DFT results

gaseous P(NH2)3 by PBE0-D3(BJ) -> μ 1.37 D, E(HOMO) -6.12 eV, computed HOMO-LUMO separation 5.89 eV, zero-point vibrational correction 212.2 kJ/mol, entropy at 298 K and standard pressure 311 J/(mol K), calculated harmonic wavenumber of the strongest IR absorption band 407 cm^-1
H2 adsorbed on the Si-terminated TiSi(210) surface (b < c < a) by detailed balance with unit sticking on r²SCAN+rVV10//rev-vdW-DF2 (remark: the same calculation in rev-vdW-DF2 missed its lab check on binding energies) -> log₁₀ of the desorption rate coefficient in s⁻¹ at 200 °C 11.0, log₁₀ of the desorption rate coefficient in s⁻¹ at 300 °C 11.5, log₁₀ of the desorption rate coefficient in s⁻¹ at 400 °C 12.0